First-principles data

We ran TASK on the O interstitial at SiO2/4H-SiC interfaces on the two polar faces (d = 7.2 Å into 4H-SiC, interface 1, 4H-SiC (0001) (Si face)/SiO2, q = +2: bonded to 1 C + 2 Si, q = -2: bonded to 4 Si) (remark: one site in one model; its depth differs with its charge; the same calculation in HSE06 missed its lab check) and found that its effective correlation energy U (charge +1) is 0.24 eV and its effective correlation energy U (charge 0) is 3.90 eV. When an ordered monolayer of the thiol C7H8S (R-SH → RS* + ½ H2, R = benzyl) on bare TiN(100) (3.74 molecules per nm², 1 per cell) is calculated with r2SCAN+rVV10 on rev-vdW-DF2 geometries (remark: not checked against measurements), the reaction energy per molecule (from the uncoated surface and the gas, negative if favourable) is -1.74 eV and the work function of the uncoated surface is 2.80 eV. When the reaction O-Mg(C5H5)* + N2H4 → O-Mg(NHNH2)* + CpH (co-reactant's ligand exchange; following O-H* + MgCp2 → O-Mg(C5H5)* + CpH; the grafted Mg is bonded to one O and one OH of the surface) on α-cristobalite SiO2(101) at a hydroxyl coverage of 4.9 nm⁻² (one OH per silanol Si) (in-plane supercell area of 1.63 nm²) is calculated with HSE06-D3(BJ)//r2SCAN+rVV10 with a ωB97M-V cluster correction (remark: not checked against measurements), the adsorption energy before reaction (negative if bound) is -1.10 eV. When the gas-phase ligand exchange Co(acac)2 + Si2H6 → CoH(acac) + CH3C(O)CHC(CH3)OSiH2SiH3 (acac: acetylacetonate) is calculated with transition-state theory with Eckart tunneling on PBE0-D3(BJ)//ωB97X-D3(BJ) (remark: not checked against measurements), the log10 of the rate constant in cm³ molecule⁻¹ s⁻¹ (100 °C, high-pressure limit) is -29.8, the log10 of the rate constant in cm³ molecule⁻¹ s⁻¹ (200 °C, high-pressure limit) is -25.0, the log10 of the rate constant in cm³ molecule⁻¹ s⁻¹ (300 °C, high-pressure limit) is -22.1 and the log10 of the rate constant in cm³ molecule⁻¹ s⁻¹ (400 °C, high-pressure limit) is -20.6. When an ordered monolayer of the thiol C12H26S (R-SH → RS* + ½ H2, R = dodecyl) on adsorbate-free Ti(0001) surface (4.49 molecules/nm², 1 per cell) is calculated with rev-vdW-DF2 (remark: not checked against measurements; r2SCAN+rVV10's magnetism here may be an artefact), the work function of the uncoated surface is 4.58 eV. We ran rev-vdW-DF2 on H2O* + Cl* → HCl* + OH* on Ru(0001) (5.9 Cl/nm² precoverage) (in-plane cell area 1.02 nm²) (remark: not checked against measurements) and found that its reaction energy (each species adsorbed separately) is 1.23 eV. We ran r2SCAN with HSE06 band edges on Ca incorporated on the Al sublattice in luzonite-type Ga3AlAs4 (alloy with an ordered atomic arrangement) (remark: a further charge may be stable; this method missed its lab check) and found that its highest stable charge is 0.00 e and its lowest stable charge is -1 e. When the ligand transfer F* + Hacac → acac* + HF, which hands acac to a top Zn atom (originally bonded to 5 F) on ZnF2(110) facet (surface area of 1.65 nm² per cell) is calculated with transition-state theory on HSE06-D3(BJ)//r2SCAN+rVV10 (remark: r2SCAN+rVV10 missed its lab check on barriers; a lower path may exist; the products lie above the transition state), the log10 of the rate constant of crossing the barrier in s⁻¹ (from the adsorbed state, 150 °C) is 1.6, the log10 of the rate constant of crossing the barrier in s⁻¹ (from the adsorbed state, 250 °C) is 3.8 and the log10 of the rate constant of crossing the barrier in s⁻¹ (from the adsorbed state, 350 °C) is 5.3. We ran HSE06 on r2SCAN geometries on a Ga atom (bonded to 5 O; 3.10 Å from the defect) at an O vacancy holding two H (charge +2; as one H on metal and a hydroxyl; the missing O was bonded to 1 In and 2 Ga; nearest metals Ga at 1.9 Å, In at 1.9 Å, Ga at 3.1 Å, Ga at 3.2 Å and Ga at 3.6 Å) in a-In–Ga–Zn–O with cation ratio In:Ga:Zn = 2:3:1 (remark: such values missed their lab check; a learned potential made the glass; includes a lasting rearrangement of the glass) and found that its quadrupole coupling C_Q of ⁷¹Ga is 15.3 MHz. We ran ωB97X-D3(BJ) on the gas-phase ligand exchange SiF4 + SiCl(CH3)3 → SiClF3 + SiF(CH3)3 and found that its reaction entropy at 298 K and 1 bar is 13.7 J/(mol K) and its zero-point contribution to the reaction enthalpy is -1.3 kJ/mol. When initially bare Si0.5Ge0.5(100)-p(2×2) with buckled dimers after adsorption of 19.6 O per nm² (surface area of 1.23 nm² per cell) is calculated with r2SCAN+rVV10 (remark: a rebuilt layer, which a real surface needn't reach; one random arrangement of the alloy), the mean Bader charge before the modification (lifted surface Ge bonded to 2 O of the added atoms) is 0.00 e and the mean Bader charge after the modification (lifted surface Ge bonded to 2 O of the added atoms) is 1.27 e. When oxygen vacancy (V_O) close to the interface between amorphous La2O3 and amorphous HfO2 (d = 5.2 Å from interface 2 into a-HfO2, local coordination 3 × Hf) is calculated with HSE06 hybrid DFT (remark: one site in one model; the glass itself may hold the carrier; not converged with the cell's size; this method missed its lab check; includes rebonding), the vertical level above valence band of amorphous La2O3 (charge 0 to -1) is 4.82 eV, the relaxation energy after the vertical transition (charge 0 to -1) is 0.74 eV, the vertical level above valence band of amorphous La2O3 (charge -1 to 0) is 2.87 eV, the relaxation energy after the vertical transition (charge -1 to 0) is 1.21 eV and the mass-weighted displacement ΔQ between the charge states (0/-1) is 19.2 amu^½ Å. We ran r2SCAN+rVV10 on a (001) slab in vacuum with 3 cation layers cleaved from bulk α-PbO2-type SnO2 (space group Pbcn) (indexing cell: 4.7 × 5.7 × 5.2 Å, adsorbates: none) (remark: this method missed its lab check) and found that its change from the bulk in the spacing between cation layers 1 and 2 (counted from the surface, mean of both faces) is 0.0 %. When the Sr-Li pair (Sr_Hf–Li_i) in monoclinic hafnium dioxide (No. 14) (charge 0, spin 1/2, about C1 symmetry, nucleus: Hf with 7 O at 1.96 to 2.26 Å, 2.26 Å from the atom with the most spin) is calculated with PBEsol on HSE06 geometries (remark: this charge is never the stable one; the isotropic part lacks core polarization), the isotropic ¹⁷⁷Hf hyperfine coupling a is -13.5 MHz and the axial ¹⁷⁷Hf hyperfine coupling b (A∥ = a + 2b) is -0.69 MHz. We ran BEEF-vdW on rev-vdW-DF2 geometries on an ordered monolayer of the carboxylic acid C12H22O2 (R-COOH → RCOO* + ½ H2, R = undec-10-enyl) on adsorbate-free Ag(111) surface (3.97 molecules/nm², 2 per cell) (remark: not checked against measurements) and found that its reaction energy per molecule (from the uncoated surface and the gas, negative if favourable) is -0.68 eV and its work function of the uncoated surface is 4.67 eV. We ran RPBE on r2SCAN geometries on vacancy-mediated Zr diffusion in niobium trialuminide (No. 139) (substituting for Al, as a complex with a vacant Al site) (remark: not checked against measurements) and found that its solute-vacancy binding energy (positive if they attract) is 0.15 eV. We ran DFT-LDA on monoclinic (P21/c) Hf0.5Zr0.5O2 with Zn on 6.25% of the cation sites and W on 6.25% of the cation sites (stress-free, one quasi-random Hf14Zr14Zn2W2O64 cell) (remark: not checked against measurements) and found that its shortest edge of the pseudocubic cell is 5.053 Å, its middle edge of the pseudocubic cell is 5.142 Å and its longest edge of the pseudocubic cell is 5.209 Å. When a zero-bias MIM junction of FE Hf0.5Zr0.5O2(001) (Pca2_1) with V(111) on both sides (tFE = 8 cation layers, cation-ordered, V (bcc) strained to the FE, abrupt interfaces, single domain, P referenced to Fm-3m fluorite) is calculated with r2SCAN+rVV10 (remark: not checked against measurements; an electrode reconstructed), the out-of-plane zero-field polarization of the structure in the film's middle (counted from cubic fluorite) is 56.8 μC/cm², the electric displacement field in the film's middle is 57.4 μC/cm² and the out-of-plane strain in the film's middle (relative to the bulk at the same in-plane lattice) is 0.0 %. When a 6-layer stack of BN in Ab Bc Ca Bc Ca Ab stacking (stacking listed bottom to top, anions in uppercase) is calculated with rev-vdW-DF2 (remark: not checked against measurements), the lattice constant (fixed at the lone layer's) is 2.509 Å, the electrostatic potential step (vacuum above minus below) is 416.1 mV and the out-of-plane 2D polarization (positive upward) is 3.684 pC/m. We ran r2SCAN with a full core hole on an O atom (neighbours Zn at 1.90 Å (which has 3 O), Zn at 1.95 Å (4 O), Zn at 1.98 Å (4 O), Zn at 2.09 Å (4 O); 2.61 Å from the defect) at an O vacancy (charge +2; the missing O was bonded to 2 In and 2 Zn; nearest metals Zn at 2.1 Å, In at 2.2 Å, In at 2.6 Å, Zn at 2.8 Å and Zn at 3.1 Å) in a-In–Ga–Zn–O with cation ratio In:Ga:Zn = 5:1:6 (1 eV smearing, energy calibration from the experimental ZnO peak position) (remark: not checked against measurements; a learned potential made the glass) and found that its peak cross-section of the O K-edge absorption (1st of 2 peaks) is 1.14 Mb and its peak cross-section of the O K-edge absorption (2nd of 2 peaks) is 0.74 Mb. We ran r2SCAN-D4//ωB97X-D3(BJ) on the abstraction reaction MoI4 + SiCl3 → MoI3 + SiCl3I in the gas phase (remark: the same calculation in ωB97M-V missed its lab check on transition metals' reaction enthalpies) and found that its reaction enthalpy at 298 K is -54.3 kJ/mol. When the transformation of H2O plus AlCl2(PH2)(H2O) into PH3 plus AlCl2(OH)(H2O) under aqueous conditions (un-ionized molecules at 1 M in pure water, without explicit solvation) is calculated with LC-ωPBE-D3(BJ)/SMD//B3LYP-D4 (remark: checked against only a few measurements), the Gibbs energy of reaction at 25 °C is -81.8 kJ/mol. We ran LAK ΔSCF on r2SCAN geometries on an O atom (neighbours In at 2.12 Å (which has 5 O), In at 2.12 Å (6 O), In at 2.18 Å (6 O), Zn at 2.32 Å (5 O)) in amorphous In-Zn mixed oxide with a molar In-to-Zn ratio of 5:1 (non-defective cell, melt-quench realization 7) (remark: not checked against measurements; a learned potential made the glass) and found that its core-level O 1s binding-energy shift (relative to its element's mean in the defect-free film) is -0.28 eV. We ran RPBE on GB diffusion of Th in fcc Ir, Σ9 (221)[1-10] symmetric tilt boundary (remark: the same calculation in r2SCAN missed its lab check) and found that its migration barrier of the pair of substitutional Th and a vacancy on Ir sites (along [1-10]) is 3.03 eV and its migration barrier of the pair of substitutional Th and a vacancy on Ir sites (along [11-4]) is 4.15 eV.